Computed values

With r2SCAN meta-GGA, we obtain for ScCuAu2 [Pmmn] a unscreened plasma energy of free electrons of 5.50 eV, a least unscreened plasma energy over polarisations of 4.51 eV, a lowest plasmon of 11.43 eV, a plasmonic quality −ε1/ε2 at 633 nm of 0.51, a sunlight absorbed by an opaque piece of 37 % and a daylight through a 10 nm film of 37 %. Calculations on PdRhNiSc [Pmmm, orthorhombic] with r2SCAN meta-GGA yield a quadrupole coupling size (Ni) of 8.34 MHz, a highest NQR line (Ni) of 4.21 MHz, a field gradient Vzz (Rh) of -6.69 ×10²¹ V/m², a field gradient's asymmetry (Rh) of 0.12, a field gradient Vzz (Pd) of -7.49 ×10²¹ V/m² and a field gradient's asymmetry (Pd) of 0.47.